DFT-HSE06 run on PbTa2O6 (C2/m, monoclinic) finished: lowest zone-centre optic mode frequency (negative when imaginary) = 38.26 cm⁻¹
DFT-r2SCAN run on HfTaNi4Si4 (Cmmm, orthorhombic), under 15 GPa pressure finished: lowest zone-centre optic mode frequency (negative when imaginary) = 107.7 cm⁻¹
DFT-r2SCAN run on LaCu2InO4 (P-3m1, trigonal), (0001) in-plane biaxial strain of +3%, no out-of-plane cell relaxation finished: lowest zone-centre optic mode frequency (negative when imaginary) = 35.86 cm⁻¹
DFT-r2SCAN run on TiCu2Si (F-43m, cubic) finished: lowest zone-centre optic mode frequency (negative when imaginary) = 167.6 cm⁻¹
DFT-r2SCAN run on Cd2HgSeTe2 (Cm, monoclinic), shear strain of +2.25% between the [001] and [010] directions finished: lowest zone-centre optic mode frequency (negative when imaginary) = 25.37 cm⁻¹
SevenNet-0 (machine-learned potential) run on KIrTe2 (P-3m1, trigonal) finished: lowest zone-centre optic mode frequency (negative when imaginary) = 64.03 cm⁻¹
DFT-PBEsol run on SrCdBiF (P4/nmm, tetragonal), +1% strain applied along the [110] axis finished: lowest zone-centre optic mode frequency (negative when imaginary) = 36.23 cm⁻¹
DFT-PBEsol run on NbRh3Ge2 (P4/mmm, tetragonal) finished: lowest zone-centre optic mode frequency (negative when imaginary) = 79.99 cm⁻¹